Computed values

When the band of the scissor of CH2 bonded to C and N (2 modes per cell) at the reacting site after the step O-H* + SiMe3(NC4H8) → O-SiMe2(NC4H8)* + CH4 on amorphous SiO2 with 4.1 OH per nm² (1.5 nm² cell) is calculated with r²SCAN+rVV10 (remark: such values missed their lab check in r2SCAN+rVV10; one small patch, and a learned potential made the glass; the product may have lower forms), the harmonic wavenumber (intensity-weighted mean) is 1500 cm-1. When the band of the skeletal bend at Ru bonded to six C and N (mixed with the skeletal bend at C bonded to O and Ru; skeletal bend at CH bonded to two C and Ru; one mode per cell) at the reacting site after the step Ru(chd)(CO)3 → Ru(chd)(CO)2* + CO (chd = 1,3-cyclohexadiene) on β-Si3N4(0001) with 6.0 NH2 and 6.0 NH per nm² (1.5 nm² cell) is calculated with r²SCAN+rVV10 (remark: such values missed their lab check in r2SCAN+rVV10; the product may have lower forms; less sure, as it couples to atoms that were held), the harmonic wavenumber is 631 cm-1. When a loss peak (mostly the Si-H stretch of SiH bonded to three Si) in the infrared difference spectrum (after less before, reacting groups only, field normal to the surface, 20 cm-1 line width) of the step H2O(g) → OH* + H* (at the two atoms of one dimer (bare Si and bare Ge)) on Si(001)-2×1 with adsorbed H on all spectator sites (lateral cell size 2.4 nm²) is calculated with r²SCAN+rVV10 (remark: the product may have lower forms), the harmonic wavenumber is 2157 cm-1.